DFT results

- InGaZnO4 (P2/m, monoclinic), Vac(In)–Vac(O) pair, with its cations ordered, on the In site with 6 O neighbours at a mean 2.19 Å and the O site with 3 In + 1 Zn neighbours at a mean 2.12 Å, net spin 1 μB at charge +2 and 2 μB at charge +1, in a metastable form at charge +2: HISS (remark: may be a broken-symmetry spin state; one charge is never the lowest (negative U)) total mass-weighted distortion ΔQ (+2/+1) 3.09 amu^½ Å, maximum atomic displacement between charge states +2 and +1 0.15 Å
- bare (100)-oriented Si0.5Ge0.5 surface reconstructed into a p(2×2) pattern of tilted dimers, reaction SiCl4 → SiCl3* + Cl*, 1.22 nm² cell: r²SCAN+rVV10 (remark: this method missed its lab check on barriers; a lower path may exist; one random arrangement of the alloy; the saddle covers only part of the step) transition-state energy relative to the adsorbed state 0.43 eV, E_TS relative to the separated reactants -0.02 eV
- NaMo6Se8 (R-3, rhombohedral), r2SCAN structure: LAK + Boltzmann transport with a constant mean free path (remark: not checked against measurements) transverse orbital magnetoresistance Δρ/ρ at Bλ = 100 T nm (averaged over three axes) 1.4 %, transverse orbital magnetoresistance Δρ/ρ at Bλ = 1000 T nm (averaged over three axes) 37 %, longitudinal orbital magnetoresistance Δρ/ρ at Bℓ = 100 T nm, averaged over three axes 0.80 %, longitudinal orbital magnetoresistance Δρ/ρ at Bℓ = 1000 T nm, averaged over three axes 18 %
- P-doped SnO2 (P42/mnm, 4.17% of Sn sites substituted, 1.1×10²¹ cm⁻³), periodic array of neutral dopants, at the undoped r2SCAN lattice, no spin-orbit coupling: LAK on r²SCAN geometries (remark: not checked against measurements) penetration of the Fermi level into the rigid conduction band of the undoped host filled with as many electrons 1.250 eV, g(E_F) of the undoped host in the rigid-band model at equal electron concentration 1.8e+21 per eV per cm³
- amorphous In-Ga oxide (In:Ga = 1:2), O atom (bonded to 3 Ga; 3.76 Å from the defect) at interstitial H (charge -1; as a hydroxyl; nearest metals Ga at 2.4 Å, In at 2.5 Å, In at 2.8 Å, Ga at 2.9 Å and Ga at 3.0 Å): DFT (r2SCAN) (remark: such values missed their lab check; a learned potential made the glass; it may ionize in a larger cell; metals trap two of the electrons, and in HSE06 such forms are almost never as stable as charge +1) ¹⁷O quadrupole coupling constant (C_Q) 4.41 MHz, asymmetry parameter of the nuclear quadrupole interaction 0.41
- amorphous Al2O3 with 7.2 F per nm², reaction Al(acac)* + 2 F* → Al vacancy + AlF2(acac)(g) at a top Al atom (originally bonded to 2 O and 2 F), 1.11 nm² cell: r²SCAN+rVV10 (remark: not checked against measurements; one patch of a glass that a learned potential made; the surface is metastable, as it has a lower form) desorption energy of the etching product 2.84 eV
- α-cristobalite SiO2(101) surface with a coverage of 4.9 F/nm², etch step (*O)2SiF2 + ClF3(g) → (*O)SiF3 + *OClF2 (ClF3 breaking the Si-O back bond; once the site has reacted with 1 HF), 1.63 nm² cell: RPBE//r²SCAN+rVV10 (remark: not checked against measurements; other bonds change too) E(product) − E(separated reactants) 0.57 eV
- amorphous In-Ga-Zn oxide (In:Ga:Zn = 2:1:1), O atom (bonded to 1 In and 2 Ga; 2.60 Å from the defect) at an O vacancy holding one H (charge -1; as H on metal; the missing O was bonded to 1 In, 1 Ga and 1 Zn; nearest metals In at 2.2 Å, In at 2.6 Å, Ga at 3.3 Å, Zn at 3.6 Å and Ga at 3.8 Å): LAK on r²SCAN geometries (remark: such values missed their lab check; a learned potential made the glass; it may ionize in a larger cell; metals trap two of the electrons, and in HSE06 such forms are almost never as stable as charge +1; includes a lasting rearrangement of the glass) ¹⁷O quadrupole coupling constant (C_Q) 4.31 MHz
- polar orthorhombic (Pca21) ZrO2 with La on 6.25% of the cation sites and Nb on 6.25% of the cation sites, stress-free, one quasi-random Zr28La2Nb2O64 cell: hybrid DFT (HSE06) (remark: not checked against measurements) Hill-averaged bulk modulus 186 GPa, G_VRH 97 GPa
- CoSi2 (Fm-3m, cubic), fluorite-type structure, under a constant hydrostatic pressure of 4 GPa, in shear on (001) along [110], other stresses relaxed, stress and strain counted from the hydrostatic state: RPBE (remark: past the first instability in r2SCAN) true stress in shear at 42% strain 22.4 GPa
- gaseous AlH3(PMe3)⁻, doublet, in loosely held pieces, anion of: trihydrido(trimethylphosphine)aluminium: ωB97X-D3(BJ) (remark: the ion is at best metastable) zero-point energy correction 3.575 eV
- interstitial Na atom in a-SiO2 with an OH:Si ratio of 1:6, charge +1, mean over cells' lowest sites: DFT (r2SCAN) (remark: this method missed its lab check; the glass is a bond-switching model) d_NN of Na 2.35 Å